WC-type tungsten mononitride, (0001) biaxial strain, ε = +1% / PBE (remark: doubtful: the k-mesh, or the interpolation on it, may be too coarse) / density of states within about 0.2 eV of the Fermi level: 0.517 states/eV per atom
trigonal BiNb2SbS4 (P-3m1), (0001) biaxial strain, ε = -0.5% / LDA / density of states within about 0.2 eV of the Fermi level: 0.252 states/eV per atom
CaCu5-type LaNi5 (P6/mmm), -1% biaxial strain in the (0001) plane / LDA / density of states within about 0.2 eV of the Fermi level: 0.979 states/eV per atom / spin polarisation near the Fermi level: -24.52 % / largest spin moment on one atom: 0.288 μB / energy relative to the unstrained cell: 2.381 meV/atom / mean in-plane stress, positive in tension: -3.051 GPa
hexagonal niobium tantalum phosphide (NbTaP2) (P-6m2), -2% uniaxial deformation along [1-100] / PBE / density of states within about 0.2 eV of the Fermi level: 0.165 states/eV per atom / mean Fermi velocity: 3.701 10⁵ m/s / energy relative to the unstrained cell: 4.385 meV/atom / uniaxial stress, positive in tension: -4.437 GPa
TiTaSi2 (Pmmm), on the lattice of TiVSi2 / PW91 / density of states within about 0.2 eV of the Fermi level: 0.538 states/eV per atom / mean Fermi velocity: 5.217 10⁵ m/s
tetragonal intermetallic TaMo2 (I4/mmm) / PBEsol / density of states within about 0.2 eV of the Fermi level: 0.423 states/eV per atom / mean Fermi velocity: 7.915 10⁵ m/s / Drude plasma energy (mean over directions): 7.167 eV / Drude plasma energy (in the basal plane): 7.374 eV / Drude plasma energy (along c): 6.733 eV / resistivity times mean free path, ρλ (mean over directions): 8.678 10⁻¹⁶ Ω m²
orthorhombic intermetallic WMo (Cmmm) / r2SCAN (remark: doubtful: the k-mesh, or the interpolation on it, may be too coarse) / density of states within about 0.2 eV of the Fermi level: 0.503 states/eV per atom
cubic barium strontium molybdenum oxide (BaSrMo2O6) (Fm-3m) / LDA / density of states within about 0.2 eV of the Fermi level: 0.349 states/eV per atom
monoclinic tungsten iron boride (WFeB8) (C2/m) / r2SCAN / density of states within about 0.2 eV of the Fermi level: 0.090 states/eV per atom
rhombohedral GaPSe3 (R-3) / LDA / density of states within about 0.2 eV of the Fermi level: 0.432 states/eV per atom / shear modulus (Hill average): 11.78 GPa / Young's modulus (Hill average): 31.03 GPa / elastic constant C11: 61.37 GPa / elastic constant C12: 31.68 GPa / elastic constant C13: 14.23 GPa
beta-nickel diarsenide, +2.4% biaxial strain parallel to (001), zero out-of-plane strain / SCAN / density of states within about 0.2 eV of the Fermi level: 0.396 states/eV per atom
tetragonal strontium calcium niobium oxide (SrCaNb2O6) (P4/mmm) / PBE / density of states within about 0.2 eV of the Fermi level: 0.257 states/eV per atom